Simulation summary

When the band of the C-C stretch of CH3 bonded to C (mixed with the rock of CH3 bonded to C; N-C stretch of CH3 bonded to N; the higher in wavenumber of 2 such; one mode per cell) at the reacting site after the step (O)2Hf(NEtMe)2* + H2O → (O)2Hf(NEtMe)(OH)* + HNEtMe (earlier: Hf(NEtMe)4 binds at O-H and loses NEtMe as HNEtMe, then the grafted group loses NEtMe as HNEtMe to another O-H) on OH-terminated amorphous SiO<sub>2</sub> (4.1 OH nm⁻²) (cell covering 1.5 square nanometres) is calculated with r2SCAN+rVV10 (remark: one small patch, and a learned potential made the glass; the product may have lower forms), the average length of the bonds undergoing the stretching vibration is 1.524 Å, the Cartesian IFC between the bonded atoms in the bond direction is 17.8 eV/Å² and the participation of the named motion in the band is 21 %.